Computed values

Formula	Case	Method	Remark	Lower bound on the orders of magnitude by which uptake is faster on Cu(111) than on SiO2 at 150 °C	Lower bound on the orders of magnitude by which uptake is faster on Cu(111) than on SiO2 at 250 °C	Lower bound on the orders of magnitude by which uptake is faster on Cu(111) than on SiO2 at 350 °C	log10(uptake rate on Cu(111) / uptake rate on SiO2) at 150 °C, upper limit	log10(uptake rate on Cu(111) / uptake rate on SiO2) at 250 °C, upper limit	log10(uptake rate on Cu(111) / uptake rate on SiO2) at 350 °C, upper limit
clean Cu(111) vs. amorphous SiO2 with 4.1 OH/nm²	initial uptake of HfCl4 after the inhibitor pyrrole (100 Pa; a layer with a one-molecule gap in each cell wherever it stays), gas-phase precursor at a pressure of 10 Pa	transition-state theory on rev-vdW-DF2//r²SCAN+rVV10 (no better than guessing on published processes)	this method missed its lab check on sticking probabilities; first steps on ideal surfaces, not a film's selectivity; one patch of a glass that a learned potential made; the limits are for a further step that takes 1 s or no time; the slab has a lower form; this approach missed its lab check on selectivity; uptake on Cu(111) is rough; uptake on SiO2 is rough	-8.7	-9.8	-10.1	0.1	0.4	0.9